* Pt4GaSi [P4/mmm]: DFT (PBEsol) basal-plane ρλ 17.60 10⁻¹⁶ Ω m², ρλ along the c-axis 16.84 10⁻¹⁶ Ω m², polycrystalline Poisson's ratio ν (Hill average) 0.341, longitudinal wave velocity of the polycrystalline aggregate 4.526 km s⁻¹, polycrystalline transverse sound velocity 2.222 km s⁻¹, ΘD (elastic) 297.0 K